## β-Si3N4(0001) with 6.0 NH2 and 6.0 NH per nm², after replacing 6.0 NH2 per nm² by F, reaction NH2(surface) + HF(g) → F(surface) + NH3(g), 1.50 nm² cell
rev-vdW-DF2//r2SCAN+rVV10 results
remark: not checked against measurements
mean energy of reaction for building up this coverage from zero: -0.92 eV
avg. reaction energy, initial coverage 4.0 nm⁻², final coverage as stated: -0.83 eV

## H-adsorbed NiAl(110) (θ = 1.1 H/nm², initially adsorbate-free surface), reaction H(g) → H(surface), periodic surface cell, 0.92 nm² in area
rev-vdW-DF2//r2SCAN+rVV10 results
remark: r2SCAN+rVV10 missed its lab check
mean energy of reaction for building up this coverage from zero: -2.72 eV

## initially clean Ge(100)-p(2×2) with buckled dimers after adsorption of 6.3 F atoms per nm², reaction HF(g) → F(surface) + 1/2 H2(g), periodic surface cell, 1.28 nm² in area
HSE06//r2SCAN+rVV10 results
remark: r2SCAN+rVV10 missed its lab check on metals
mean energy of reaction for building up this coverage from zero: -0.73 eV

## Cl-exchanged Si(100)-(2×1):H (one H per dimer atom) with 3.4 H per nm² converted to Cl, reaction H(surface) + 1/2 Cl2(g) → Cl(surface) + 1/2 H2(g), periodic surface cell, 1.18 nm² in area
r2SCAN+rVV10 results
remark: this method missed its lab check on metals
mean energy of reaction for building up this coverage from zero: -1.80 eV

## HBr-treated amorphous HfO2 (bare before treatment, 10.0 HBr/nm² adsorbed), reaction HBr(g) → HBr(surface, split or whole), periodic surface cell, 1.20 nm² in area
rev-vdW-DF2//r2SCAN+rVV10 results
remark: not checked against measurements; a rebuilt layer, which a real surface needn't reach; one patch of a glass that a learned potential made
mean energy of reaction for building up this coverage from zero: -1.00 eV
avg. reaction energy, initial coverage 7.5 nm⁻², final coverage as stated: -0.48 eV

## monolayer MoS2, after replacing 5.7 S per nm² by 2 O each, reaction S(surface) + O2(g) → 2 O(surface) + 1/2 S2(g), 1.40 nm² cell
HSE06//r2SCAN+rVV10 results
remark: not checked against measurements; a rebuilt layer, which a real surface needn't reach
mean energy of reaction for building up this coverage from zero: -1.21 eV

## initially pristine α-Al2O3(0001) after substitution of 2 Cl for each of 7.3 O atoms per nm², reaction O(surface) + Cl2(g) → 2 Cl(surface) + 1/2 O2(g), periodic surface cell, 1.37 nm² in area
RPBE//r2SCAN+rVV10 results
remark: not checked against measurements; a rebuilt layer, which a real surface needn't reach
mean energy of reaction for building up this coverage from zero: 0.26 eV

## 4H-SiC(0001), with one H on each top Si atom, after adsorbing 4.1 HF per nm², reaction HF(g) → HF(surface, split or whole), 0.98 nm² cell
r2SCAN+rVV10 results
remark: this method missed its lab check on metals; a rebuilt layer, which a real surface needn't reach; on the hexagonally stacked one of this polytype's two terraces
mean energy of reaction for building up this coverage from zero: -1.07 eV
avg. reaction energy, initial coverage 3.1 nm⁻², final coverage as stated: -1.14 eV